Simulation summary

| compound | symmetry | system | functional | remark | result |
|---|---|---|---|---|---|
| otherwise H-saturated Si(110) surface | - | cell's unreacted Si-H bonds (7, held in place) around the step Cl* + H* → HCl(g) (at two bonded surface atoms (Ge-Cl and Ge-H)), slab model with a cell area of 1.3 nm² | PBEsol Born charges | not checked against measurements; rough, from few k-points | sum of the infrared intensities of their stretching vibrations before the step, for light polarized along the surface normal 45 km/mol |
| bare Cu(111) substrate | - | ordered monolayer of the thiol C6H6S (R-SH → RS* + ½ H2, R = phenyl), 3.64 × 10¹⁴ molecules/cm², 1 per cell | r2SCAN+rVV10 on rev-vdW-DF2 geometries | not checked against measurements; without the metal adatoms that real thiolates bind | per-molecule reaction energy ΔEr (from the uncoated surface and gaseous reactant, ΔEr < 0 favorable) -1.66 eV |
| La-doped orthorhombic Pbcn HfO2 with 12.5% of cation sites doped and charge-compensating O vacancies on 3.12% of O sites | - | σ = 0, single SQS configuration, Hf28La4O62 | r2SCAN+rVV10 | - | V per cation 35.65 Å^3 |
| interstitial H in amorphous Ga-Zn oxide (Ga:Zn = 1:5) | - | 150-atom sample no. 4 | r2SCAN meta-GGA | a learned potential made the glass; not checked against measurements; the RPA puts such levels lower in energy | conduction band minimum minus the (+1/-1) transition level from the lowest formation energy over sites in each charge state (only the hydride included for -1) -0.62 eV; EC − ε(+1/-1) with each charge state at its lowest-energy site -0.62 eV |
| gas-phase dissociative electron attachment e⁻ + Ga(acac) → Ga⁻ + acac | - | acac: acetylacetonato | ωB97M-V//ωB97X-D3(BJ) | not checked against measurements; an atom's spin-orbit lowering may be too small | thermochemical onset at 0 K 4.11 eV |
| SiCl3N(CH3)2 adsorbed on Si-terminated TiSi(210) (axes b < c < a) | - | - | r2SCAN+rVV10//rev-vdW-DF2 | the same calculation in rev-vdW-DF2 missed its lab check | adsorption energy E_ads (negative = bound) -0.90 eV; formation energy with gas-phase CH4, NH3, SiH4, HCl and H2 molecules as reference -1.91 eV |
| H2S adsorbed on Mo(110), with half a layer of O in threefold hollows (2×1) | - | coverage 0.89 per nm², intact | r2SCAN+rVV10 | at best metastable, as a reacted form is lower in r2SCAN+rVV10 | shortest S-Mo bond length between adsorbate and surface 2.63 Å; maximum change in S–H bond length upon adsorption 0.010 Å |
| beta-Si3N4 | P63/m | vacancy on Si's site, charge -4, no free-carrier scattering, 1e20 defects/cm³ | PBEsol (partly with r2SCAN force constants) + T-matrix and Boltzmann transport | the same calculation in r2SCAN missed its lab check on dopants that give free carriers; the defect's scattering is probably a little low; this method makes the pure crystal's conductivity far too high; a lower structure may have been missed; this charge state may not be the stable one | average inverse phonon lifetime due to defects at 2 THz 2.1 ns⁻¹; average inverse phonon lifetime due to defects at 3 THz 24 ns⁻¹; average inverse phonon lifetime due to defects at 4 THz 43 ns⁻¹; average inverse phonon lifetime due to defects at 6 THz 240 ns⁻¹; average inverse phonon lifetime due to defects at 8 THz 240 ns⁻¹; average inverse phonon lifetime due to defects at 12 THz 180 ns⁻¹ |
| single Ru adatom on the Ta(110) surface alloy with 25 at.% Ir in the outermost layer | - | - | RPBE | the same calculation in r2SCAN+rVV10 missed its lab check on metal adatoms; the added element's arrangement is assumed | adsorption energy referenced to the isolated gas-phase atom (negative if bound) -5.788 eV |
| amorphous InGaZnO4 | - | Zn atom (bonded to 4 O; to 3 O without the defect; 3.78 Å from the defect) at an O vacancy (charge +2; the missing O was bonded to 2 In and 2 Zn; nearest metals Zn at 2.2 Å, In at 2.3 Å, In at 2.4 Å, Zn at 2.5 Å and Zn at 3.4 Å) | r2SCAN meta-GGA | not checked against measurements; a learned potential made the glass; without the cell's charged background, about 0.2 eV higher per unit of positive charge; with the core hole its sign may differ | Zn 1s binding energy shift without final-state effects, relative to the Zn average in the defect-free film 0.64 eV; initial-state ΔBE(Zn 1s) vs. the same atom without the defect -0.18 eV |
| HI* dissociation into H* and I* on O-precovered, Si-terminated tetragonal MoSi2(112) (14.5 O/nm²) | - | periodic surface cell of 1.24 square nanometres | optB88-vdW//rev-vdW-DF2 | the same calculation in rev-vdW-DF2 missed its lab check on clean surfaces' barriers; the layer has a lower arrangement that the search missed; the surface itself rearranges; may include a further rebuilding of the surface; the clean surface's value is doubtful | ΔETS relative to the clean surface (gas-phase reference for both) -0.36 eV |
| Ta at the coincidence boundary between Mo (110) and TiN (001) | - | most compressed Mo site substituted (one solute per 0.84 nm²), 12:10 commensurate cells, misorientation 26.2°, TiN strains -1.9% and -4.1% | r2SCAN meta-GGA | not checked against measurements; an idealized interface, with no sites tried inside the TiN | segregation energy relative to a substitutional site in bulk Mo (negative = favorable segregation) 0.28 eV |
| gas-phase ion-pair formation e⁻ + GaH(OiPr) → GaH⁻ + OiPr⁺ (rearranged) + e⁻ | - | - | ωB97M-V//ωB97X-D3(BJ) | not checked against measurements | thermochemical onset at 0 K 7.80 eV |
| reaction 2 Ni(tmeda)Cl2(g) + 4 Si2Cl6(g) → Ni2Si(s) + 2 tmeda(g) + 7 SiCl4(g) | - | tmeda: tetramethylethylenediamine | optB88-vdW//rev-vdW-DF2 | this method missed its lab check, putting depositions too far uphill | ΔE_elec of reaction -3.07 eV; Gibbs free energy change at 200 °C for gaseous reactants and products each at 1 bar -5.35 eV; Gibbs free energy change at 300 °C for gaseous reactants and products each at 1 bar -5.75 eV; Gibbs free energy change at 400 °C for gaseous reactants and products each at 1 bar -6.14 eV |
| amorphous hydrogenated silicon carbide (a-SiC:H) containing 42 at.% hydrogen (Si40C44H60 model) | - | reaction Si-H + H2 → Si-H + H2 of one molecule with one Si-H bond, one typical 1.5 Å Si–H bond, bonded neighbours: 1 H and 3 C for the target Si, 1 Si for the outgoing H | rev-vdW-DF2 on r2SCAN+rVV10 geometries | not checked against measurements; the glass is a bond-switching model | ΔE(free molecule + empty glass → pre-reaction complex) 0.51 eV |
| amorphous MoO3 with 4.1 OH per nm² (a model of molybdenum's native oxide) | - | reaction C3H9Si* + H2O → C3H10OSi + H* at a full inhibitor layer of (dimethylamino)trimethylsilane (bound by SiMe3(NMe2) + H* → SiC3H9* + C2H7N; 2.7 per nm²), 1.46 nm² cell, gas at 10 Pa | transition-state theory on r2SCAN+rVV10 | this method missed its lab check on layers' densities and losses; an approximate top, which may be no true saddle; one patch of a glass that a learned potential made; with estimated vibrations | log10 of the pre-exponential factor for the reaction from the adsorbed state in s⁻¹ at 250 °C 11.9; log10 of the forward rate constant from the adsorbed state (s⁻¹) at 250 °C -0.1 |